Computed values

Q: What does vdW-DF3-opt1 give for Ti3Ta3Ge4 [C2]?
A: The density of states within about 0.4 eV of the Fermi energy is 0.406 states/eV per atom.

Task: estimate the PBEsol result for Mn substituting for Ni in L12 PtNi3 [Pm-3m] (1 in 24).
Answer: density of states within about 0.4 eV of the Fermi energy 1.510 states/eV per atom, spin polarization around the Fermi energy -40.61 %, net spin magnetic moment per cell 20.24 μ_B and largest local magnetic moment (spin contribution) 3.107 μ_B

Q: What does TM give for neutral vanadium on the scandium site in F6 Sc1 V1 [Fm-3m] (32-atom simulation cell) (remark: doubtful: the cells may be in different spin or electronic states, so their differences needn't come from the stated change)?
A: The density of states within about 0.4 eV of the Fermi energy is 0.457 states/eV per atom.

Q: What does r2SCAN give for Al2 Cd1 Ir2 Mg1 Rh2 [P-4m2] (remark: doubtful)?
A: The density of states within about 0.4 eV of the Fermi energy is 0.320 states/eV per atom.

Q: What does HSEsol give for a neutral vacancy on the molybdenum sublattice (site 3 of 8) in Mo8 P5 [Pm] (26-atom simulation cell)?
A: The density of states within about 0.4 eV of the Fermi energy is 0.465 states/eV per atom.

Task: estimate the HSE06 result for a nickel-for-aluminum substitution (site 1 of 2) in D022 niobium trialuminide [I4/mmm] (1 in every 27 substituted).
Answer: density of states within about 0.4 eV of the Fermi energy 0.277 states/eV per atom

Q: What does r2SCAN+SOC give for Au14 Cu1 Ge1 [Amm2]?
A: The density of states within about 0.4 eV of the Fermi energy is 0.317 states/eV per atom.

Q: What does PBEsol give for P4 Ru6 Sc1 [P-6m2]?
A: The density of states within about 0.4 eV of the Fermi energy is 0.468 states/eV per atom.

Task: estimate the LDA result for a neutral indium interstitial in Ga3 In4 Se1 Te6 [P-1] (28-atom simulation cell).
Answer: density of states within about 0.4 eV of the Fermi energy 0.426 states/eV per atom

Task: estimate the r2SCAN result for an aluminum-for-zinc substitution (next to 2 Zn) in Ga1 Sr3 Zn3 [P-1] (1 in every 12 substituted).
Answer: density of states within about 0.4 eV of the Fermi energy 0.617 states/eV per atom

Q: What does HSE12s+SOC give for a gallium-for-boron substitution (site 1 of 3) in B12 Ba1 Y1 [P4/mmm] (1 in every 24 substituted)?
A: The density of states within about 0.4 eV of the Fermi energy is 0.067 states/eV per atom.

Q: What does r2SCAN give for a neutral vacancy on the erbium sublattice in half-Heusler ErAuSn (24-atom simulation cell)?
A: The density of states within about 0.4 eV of the Fermi energy is 1.408 states/eV per atom, the spin polarization around the Fermi energy is -71.79 %, the net spin magnetic moment per cell is 20.93 μ_B and the largest local magnetic moment (spin contribution) is 2.852 μ_B.

Task: estimate the HISS result for a neutral vacancy on the gallium sublattice in ordered MgIn0.5Ga0.5 [P4/mmm] (32-atom simulation cell).
Answer: density of states within about 0.4 eV of the Fermi energy 0.346 states/eV per atom

Q: What does HSE06 give for a neutral vacancy on the niobium sublattice (site 2 of 2) in Nb3 Ta10 [P-1] (26-atom simulation cell)?
A: The density of states within about 0.4 eV of the Fermi energy is 1.034 states/eV per atom.

Q: What does r2SCAN give for neutral interstitial carbon in Ca2 Ga4 Ir3 Zn1 [P-4m2] (30-atom simulation cell) (remark: doubtful)?
A: The density of states within about 0.4 eV of the Fermi energy is 0.431 states/eV per atom.

Q: What does r2SCAN give for Cu1 Fe2 Hf3 [P4/mmm]?
A: The density of states within about 0.4 eV of the Fermi energy is 0.531 states/eV per atom.